| crystal | case | theory | remark | result |
|---|---|---|---|---|
| underdense amorphous InGaZnO4 of density 5.24 g/cm³ | Ga atom (neighbours O at 1.80, 1.84, 1.86 and 1.88 Å; nearest metal Zn at 3.15 Å; 2.41 Å from the defect) at interstitial H (charge +1; as a hydroxyl; nearest metals Ga at 2.4 Å, In at 2.6 Å, Zn at 3.2 Å, Zn at 3.4 Å and Ga at 3.8 Å) | r²SCAN | such values missed their lab check; a learned potential made the glass; the structure isn't a minimum in HSE06 | ⁷¹Ga QCC (C_Q) 15.3 MHz; η (EFG) 0.62 |
| methyl-terminated amorphous SiO2 with residual OH (2.8 Si-CH3 and 1.4 OH per nm²), a model of SiOCH | reaction [C4H12NSi]* + Ru(chd)(CO)3 → [C4H12NSi]Ru(chd)(CO)2* + CO (Ru(chd)(CO)3 = tricarbonyl(1,3-cyclohexadiene)ruthenium) at a full inhibitor layer of bis(dimethylamino)dimethylsilane (bound by SiMe2(NMe2)2 + H* → SiC4H12N* + C2H7N; 0.7 per nm²), 1.45 nm² supercell, gas pressure 10 Pa | transition-state theory on HSE06-D3(BJ)//r2SCAN+rVV10 | not checked against measurements; an unconfirmed saddle; one patch of a glass that a learned potential made; the slab may have a lower form; with estimated vibrations | Arrhenius activation energy at 250 °C, relative to the adsorbed state 1.94 eV; log10 of the surface reaction rate constant relative to the adsorbed state, k in s⁻¹, T = 250 °C -6.0; log10 kr (reverse reaction, kr in s⁻¹) at 250 °C 6.2; log10 of the reaction probability at 250 °C -18.4 |